formula & symmetry & method & result \\
\hline
cadmium iron oxide (Cd$_6$FeO$_8$) & I4/mmm & r2SCAN+U shifted to the HSE06 gap & computed onset above band gap 0.16 eV; onset of direct absorption at 10 per μm 3.04 eV; direct absorption at 589 nm 2.2 per μm; efficiency of an ideal solar cell 0.5 μm thick by direct absorption 27.5 % \\
TiAuGa intermetallic & Immm & DFT (r2SCAN) & resistivity times mean free path along worst axis 42.1 ×10⁻¹⁶ Ω m² \\
Sn$_3$Bi intermetallic & Fm-3m & r2SCAN+rVV10 & unscreened plasma energy of free electrons 10.65 eV; lowest plasmon 13.78 eV; plasmonic quality −ε1/ε2 at 633 nm 1.3; sunlight absorbed by an opaque piece 13 %; daylight through a 10 nm film 11 %; mean interband ε2 from 800 to 2500 nm 41 \\
La6Mg23C & Fm-3m & DFT (r2SCAN) & interband ε2 (3 eV) 9.6; interband ε2 (5 eV) 2.7 \\
bismuth scandium selenide (BiScSe$_2$) & R-3m & r2SCAN+rVV10 & plasma frequency 4.09 eV; rms Fermi velocity 10.7 ×10⁵ m/s; resistivity times mean free path 31.6 ×10⁻¹⁶ Ω m²; lowest plasma frequency 0.72 eV; highest plasma frequency 4.98 eV; resistivity times mean free path along best axis 21.3 ×10⁻¹⁶ Ω m² \\
yttrium aluminum silicide (Y$_3$Al$_2$Si$_4$) & C2/m & DFT (r2SCAN) & absorption of a small sphere in water (400 to 700 nm) 17 μm²/μm³; absorption of a small sphere in water (700 to 1350 nm) 4.2 μm²/μm³ \\
Pd$_3$Cu$_2$Au$_3$ intermetallic & Immm & DFT (r2SCAN) & shear modulus 50.2 GPa; Young's modulus 137 GPa; Poisson ratio 0.36; density 14.4 g/cm³; hydrostatic bulk modulus 168 GPa; universal anisotropy index 1.1 \\
copper cadmium titanium oxide (Cu$_3$CdTi$_4$O$_{12}$) & Im-3 & r2SCAN+U & net magnetic moment 0.00 μB per atom \\
HfRhPtZn & F-43m & DFT (r2SCAN) & unscreened plasma energy of free electrons 5.69 eV; lowest plasmon 14.97 eV; plasmonic quality −ε1/ε2 at 633 nm 0.22; sunlight absorbed by an opaque piece 44 %; daylight through a 10 nm film 45 %; mean interband ε2 from 800 to 2500 nm 20 \\
francium uranium fluoride (FrUF$_6$) & R-3 & r2SCAN+U & distance to the next conduction band of its spin 0.00 eV; distance to the conduction bottom of the other spin 0.05 eV; hole density of states mass 33 m_e; effective density of valence states at 300 K 4.8e+21 per cm³; distance to the next valence band of its spin 2.16 eV; distance to the valence top of the other spin 2.10 eV \\
lithium calcium phosphide (LiCaP) & Pnma & DFT (r2SCAN) & mean electron effective mass 0.60 electron masses \\
Rb2PmDySe4 & P2/m & r2SCAN+rVV10 shifted to the HSE06 gap & refractive index at long wavelengths 2.28; electronic permittivity 5.19; refractive index at 589 nm 2.43; birefringence at long wavelengths 0.117; birefringence at 589 nm 0.165; onset of direct absorption at 1 per μm 3.28 eV \\